Computed values

[r2SCAN+U] CaNi₄O₈(011̄2) surface (No. 166), top layer 2 O, then CaNi₂, from the bulk band edges: ionization potential (IP) = 5.19 eV
[r2SCAN+rVV10] BaMg₂Sb₂(101) surface (No. 139), top layer Sb, then Mg, from the bulk band edges: ionization potential (IP) = 4.74 eV
[r2SCAN+rVV10] lecontite (NH₄NaSO₄·2H₂O), (100) slab, top layer O (out of NaO), then a half-occupied layer of H, Na (out of NaO), O, NH₃SO, H₂O₃, 2 H, 2 H, H₂O₃, NH₃SO, O, NaO, 2 H, NaO and O, from the bulk band edges: ionization potential (IP) = 6.86 eV
[DFT (r2SCAN)] Ba6ZrO8 (Fm-3m), (110) surface, ending in half a plane of Ba over 2 O, from the bulk band edges: ionization potential (IP) = 2.98 eV
[hybrid DFT (HSE06)] KNOF₂(001) surface (No. 62), top layer O, then N, 2 F, K and O, from the bulk band edges: ionization potential (IP) = 7.70 eV
[DFT (r2SCAN)] ZnRhF₆(0001) surface (No. 148), top layer Zn, then 3 F, from the bulk band edges: ionization potential (IP) = 8.53 eV
[hybrid DFT (HSE06)] Ca5Si2O8(CO3) (P21/c), (10-1) surface, ending in 2 Ca over CaO2, from the bulk band edges: ionization potential (IP) = 5.74 eV
[DFT (r2SCAN)] Y₂Bi₂O₇(101̄) surface (No. 4), top layer O, then Bi, from the bulk band edges: ionization potential (IP) = 5.27 eV